DFT results

When an Al atom (in C2H6Al; bonded to 2 C, and to 2 O of the surface) of reacted AlMe2Cl (split into C2H6Al (on O) and Cl (on Zn)) on hydroxylated wurtzite ZnO(0001), with 5.6 bridging OH per nm² (coverage 0.92 per nm²) is calculated with r²SCAN ΔSCF on r²SCAN+rVV10 geometries (remark: not checked against measurements; the slab has an unscreened polarization field; other products may be lower), the Al 2p3/2 CLS (reference: Al bonded to 2 C and Cl in AlMe2Cl gas) is -4.51 eV, the initial-state part of the Al 2p3/2 shift (relative to Al bonded to 2 C and Cl in gaseous AlMe2Cl) is -3.28 eV and the final-state (screening) part of the Al 2p3/2 shift (relative to Al bonded to 2 C and Cl in gaseous AlMe2Cl) is -1.23 eV.

We ran RPBE ΔSCF on r²SCAN+rVV10 geometries on a surface Al atom (bonded to 6 Ni and 3 Al, and to F of the adsorbate; 0.2 Å above the adsorbate-free surface's top heavy atom; one of 4 alike) beside intact adsorbed WF6 on clean (110) surface of NiAl (surface concentration Γ = 1.08 nm⁻²) (remark: its lab check passed, but had no case like this; partly dissociated, with a bond stretched by over 18%; may be in another magnetic state; at best metastable, as a reacted form is lower) and found that its aluminum 2p3/2 core-electron binding energy shift (ΔCEBE) from the same level in the substrate is 0.47 eV.

We ran r²SCAN ΔSCF on r²SCAN+rVV10 geometries on a surface Al atom (bonded to 5 O, and to S of the adsorbate; 2.0 Å below the adsorbate-free surface's top heavy atom) beside intact adsorbed MeSH on amorphous Al2O3 bearing 7.2 OH groups per square nanometer (surface concentration Γ = 0.90 nm⁻²) (remark: its lab check passed, but had no case like this; one small patch, and a learned potential made the glass; the surface is metastable, as it has a lower form) and found that its aluminum 2p3/2 core-electron binding energy shift (ΔCEBE) from the same level in the substrate is 0.62 eV, its initial-state component of the Al 2p3/2 binding energy shift with respect to the substrate line is 0.62 eV and its core-hole screening contribution to the Al 2p3/2 BE shift relative to the substrate signal is 0.00 eV.

When an Al atom (in AlCl2; bonded to 2 Cl, and to 2 O of the surface) of reacted AlCl3 (split into AlCl2 (on O) and Cl (on Si)) on dehydrated amorphous SiO2 with strained, exposed Si sites and 1.4 free OH/nm² (surface concentration Γ = 0.69 nm⁻²) is calculated with HSE06 ΔSCF on r²SCAN+rVV10 geometries (remark: not checked against measurements; one small patch, and a learned potential made the glass; the surface is metastable, as it has a lower form; other products may be lower), the Al 2p3/2 binding energy shift relative to Al bonded to 3 Cl in gas-phase AlCl3 is -1.83 eV.

When a surface Al atom (bonded to 3 N, and to C of the adsorbate; 0.2 Å above the adsorbate-free surface's top heavy atom) beside reacted SiHMe3 (split into C2H7Si (on Al and N) and CH3 (on Al)) on clean (10-10) surface of AlN (surface concentration Γ = 1.08 nm⁻²) is calculated with PBEsol ΔSCF on r²SCAN+rVV10 geometries (remark: its lab check passed, but had no case like this; other products may be lower), the aluminum 2p3/2 core-electron binding energy shift (ΔCEBE) from the same level in the substrate is 0.36 eV.

We ran r²SCAN ΔSCF on r²SCAN+rVV10 geometries on an Al atom (in C2H6Al; bonded to 2 C, and to Cl of the surface) of reacted AlMe3 (split into C2H6AlCl (with Cl from the slab, with no bond to the surface) and CH3 (on Si)) on silicon (100) surface in the 2×1 reconstruction with one chlorine atom bonded to each dimer atom (surface concentration Γ = 0.85 nm⁻²) (remark: not checked against measurements; other products may be lower) and found that its Al 2p3/2 CLS (ref. Al bonded to 3 C in TMAl gas) is -0.02 eV, its initial-state part of the Al 2p3/2 shift (relative to Al bonded to 3 C in gaseous AlMe3) is 1.22 eV and its final-state (screening) part of the Al 2p3/2 shift (relative to Al bonded to 3 C in gaseous AlMe3) is -1.24 eV.

We ran r²SCAN ΔSCF on r²SCAN+rVV10 geometries on an Al atom (bonded to C and 2 Cl, and to 2 Ru and Al of the surface) of intact adsorbed AlMeCl2 on clean (110) surface of RuAl (surface concentration Γ = 1.00 nm⁻²) (remark: not checked against measurements; at best metastable, as a reacted form is lower) and found that its core-level Al 2p3/2 binding-energy shift (relative to Al bonded to C and 2 Cl in gaseous AlMeCl2, after adding the adsorbate-free surface's work function) is -3.58 eV, its initial-state part of the Al 2p3/2 shift (relative to Al bonded to C and 2 Cl in gaseous AlMeCl2, after adding the adsorbate-free surface's work function) is -0.82 eV and its final-state (screening) part of the Al 2p3/2 shift (relative to Al bonded to C and 2 Cl in gaseous AlMeCl2, after adding the adsorbate-free surface's work function) is -2.76 eV.